First-principles data

| Compound | Space group | Case | Theory | Remark | Result |
|---|---|---|---|---|---|
| Al4N3P | #156 | - | PET-OMat-S (machine-learned potential) | - | lowest optical phonon at the zone centre (negative if imaginary) 120.9 cm⁻¹ |
| GaBNSb | #156 | (0001) biaxial strain, ε = +2.4% | PBEsol | - | phonon-limited resistivity at 300 K 52.0 μΩ cm |
| Mg2Pd | #139 | - | r2SCAN | - | phonon-limited resistivity at 300 K 5.0 μΩ cm |
| Ti6Al2C | #123 | - | LDA | - | density of states within about 0.2 eV of the Fermi level 1.013 states/eV per atom |
| LaNi4Zn | #65 | - | MACE-MPA-0 (machine-learned potential) | - | lowest optical phonon at the zone centre (negative if imaginary) 82.37 cm⁻¹ |
| Ga2Al2TeS3Se2 | #1 | - | HSE06 | - | mean electron effective mass 0.26 m_e |
| Ti2Co3Al | #65 | - | PET-OMat-S (machine-learned potential) | - | shear modulus (Hill average) 78.66 GPa; Young's modulus (Hill average) 203.2 GPa; Poisson's ratio (Hill average) 0.292; longitudinal speed of sound in a polycrystal 6.414 km/s; transverse speed of sound in a polycrystal 3.477 km/s; elastic Debye temperature 494.6 K |
| tricalcium silicate | #215 | - | r2SCAN+rVV10 | doubtful | hole mass (harmonic mean over directions) 2.350 m_e |
| LuSbBr6 | #5 | - | PBEsol+D3(BJ) | - | mean electron effective mass 0.79 m_e |
| Rh2Ni2Mg3In | #69 | - | r2SCAN | - | volume 14.6 Å³/atom |
| Ga2Al2As3Sb | #35 | - | HSE06 | - | volume 24.4 Å³/atom |
| CdMg2Cu2 | I4/mmm | - | PBEsol | - | calculated band gap 0.00 eV |
| Mn2Fe4AlIn5 | #139 | - | r2SCAN | - | formation energy 0.17 eV/atom |
| LiLa2TaS4O2 | P1 | - | DD-r2SCANH | - | calculated band gap 2.86 eV |
| hR24-tungsten triboride | - | - | SevenNet-0 (machine-learned potential) | - | elastic constant C44 112.1 GPa; Poisson's ratio (Hill average) 0.320; longitudinal speed of sound in a polycrystal 6.788 km/s; transverse speed of sound in a polycrystal 3.490 km/s; elastic Debye temperature 552.6 K |
| SrScSb | #129 | - | HSE06 | doubtful: it includes the strain energy of another functional's geometry | formation energy -0.89 eV/atom |